Ni4P3Y2Zn [P-4m2] was studied in DFT-r2SCAN, where its bulk elastic modulus equals 153 GPa.
O12P3V2 [P21/c] was studied in r²SCAN+U, where its stiffness coefficient c44 equals 48.4 GPa, its stiffness coefficient c55 equals 57.2 GPa, its stiffness coefficient c66 equals 66.7 GPa, its stiffness coefficient c15 equals 1.8 GPa, its stiffness coefficient c25 equals 3.9 GPa and its stiffness coefficient c35 equals 12.0 GPa.
Within r²SCAN+U, AcCo2O6 [C2/m] is found to have a Co-site Vzz of -13.9 ×10²¹ V/m², a Co-site field-gradient asymmetry parameter of 0.37, a magnitude of the Co quadrupole coupling constant of 141 MHz, a highest nuclear quadrupole resonance frequency of cobalt of 29.8 MHz, an Ac-site Vzz of -25.9 ×10²¹ V/m² and an Ac-site field-gradient asymmetry parameter of 0.03.
Cu2Sc5Te [I4/mcm] was studied in DFT-r2SCAN, where its N_3d(EF) of Sc in states/(eV·Sc atom) equals 0.50, its N_3d(EF) of Cu in states/(eV·Cu atom) equals 0.051, its N_5s(EF) of Te in states/(eV·Te atom) equals 0.002 and its N_5p(EF) of Te in states/(eV·Te atom) equals 0.028.
Li6BiSb [R-3m] was studied in DFT-r2SCAN, where its Sb 5p orbital occupancy per atom equals 4.8 and its barycentre of the filled part of the Sb 5p band referenced to the valence band edge Ev equals -2.11 eV.
AgAlO4Zn2 [I-42m] was studied in DFT-r2SCAN, where its stiffness coefficient c11 equals 185 GPa, its stiffness coefficient c12 equals 139 GPa, its stiffness coefficient c13 equals 125 GPa, its stiffness coefficient c33 equals 142 GPa, its stiffness coefficient c44 equals 40.9 GPa and its stiffness coefficient c66 equals 59.1 GPa.
C3Hf4S3Ti2 [C2/c] was studied in DFT-r2SCAN, where its DOS at EF with SOC equals 0.19 per eV per atom and its cohesive energy including spin-orbit coupling equals 6.87 eV atom⁻¹.
Pt6ScY [P4/mmm] was studied in DFT-r2SCAN (remark: metallic, and in good metals electrons carry most of the heat), where its K/G equals 2.40, its longitudinal wave speed cL equals 4.35 km/s, its transverse wave speed cT equals 2.25 km/s, its mean sound velocity vm equals 2.52 km/s, its TD equals 295 K and its lower limit of lattice thermal conductivity equals 0.76 W/(m·K).
Within DFT-r2SCAN, Mg2OSc6 [Fm-3m] is found to have a shortest Sc–O bond length of 2.23 Å and a shortest Sc–Mg bond length of 3.22 Å.
Within r²SCAN+rVV10, MoSe6Te2W3 [P3m1] is found to have an in-plane (ab) hole effective mass of 0.61 m_e.
Within DFT-r2SCAN, Ce2Co3Si5 [Ibam] is found to have a relative change in magnetic moment per unit volumetric strain, (dM/M)/(dV/V) of 6.97 and a bulk modulus of 144 GPa.
Mg2MnO4Zn [I-42m] was studied in r²SCAN+U, where its O-site Vzz equals 2.88 ×10²¹ V/m², its O-site field-gradient asymmetry parameter equals 0.65, its magnitude of the O quadrupole coupling constant equals 1.78 MHz and its highest nuclear quadrupole resonance frequency of oxygen equals 0.500 MHz.